DFT results

According to r²SCAN+rVV10, a polar o-phase (Pca21) HfO2 (100) film with 6 layers of metal ions and vacuum on both sides (polar axis c, with 2 × (O replaced by NH) on each face per 25 Å² cell) (remark: not checked against measurements; the bare film is only metastable; sensitive to the arrangement of H) has a Δ(E_vac − E_VBM) relative to the bare film (bulk VBM, mean of the two faces) of -2.13 eV.